DFT results

Task: estimate the HSE06 hybrid DFT result for a Pb-on-Pd substitution (PbPd) in hexagonal TiPdGe in P-62m (1 out of 9) (remark: doubtful: it includes the strain energy of another functional's geometry).
Answer: substitution energy E_sub 3.89 eV

Q: What does OFR2 give for Zr substituting for Mo in beta-MoB2 in R-3m (1 in 8) (remark: doubtful: it includes the strain energy of another functional's geometry)?
A: The substitution energy E_sub is -0.62 eV.

Q: What does PET-OMat-S (machine-learned potential) give for a S-on-Se substitution (SSe) (site 2 of 3) in monoclinic Na2GeSe3 in P2_1/c (1 out of 12)?
A: The substitution energy E_sub is -0.12 eV.

Task: estimate the r2SCAN meta-GGA result for a Ta-on-Te substitution (TaTe) (3-fold site) in tetragonal digallium pentatelluride in I4/m (1 out of 20).
Answer: substitution energy E_sub 3.55 eV

Q: What does r2SCAN meta-GGA give for a Te-on-As substitution (TeAs) in tetragonal ordered Mg0.5Hg0.5SiAs2 in I-4 (1 out of 20)?
A: The substitution energy E_sub is 1.16 eV.

Task: estimate the SCAN+rVV10 result for Ca substituting for Sn in L12 Pd3Sn in Pm-3m (1 in 8) (remark: doubtful: it includes the strain energy of another functional's geometry).
Answer: substitution energy E_sub -0.02 eV

Q: What does DFT (PBEsol) give for a Ta-on-Nb substitution (TaNb) in tetragonal Nb2Pd9Bi in P4/mmm (1 out of 4)?
A: The substitution energy E_sub is -0.24 eV.

Task: estimate the PBEsol+D3(BJ) result for a S-on-Te substitution (STe) (next to 1 Ga and 2 In) in triclinic ordered In0.125Ga0.875Te0.25Se0.75 in P1 (1 out of 4) (remark: doubtful: it includes the strain energy of another functional's geometry).
Answer: substitution energy E_sub -1.18 eV